r2SCAN+rVV10 gives a Ni2Si(101)/ZrGe2(021) stack a separation work of 2.92 J/m2, a shortest film–substrate distance of 2.31 angstrom and a ΔΦ (Ni2Si relative to ZrGe2) of 0.202 eV.

r2SCAN+rVV10 predicts that a Pt(110)/cubic HfO2(110) stack, fit 4 (remark: this method failed a lab check: work of separation) has a separation work of 1.69 J/m2.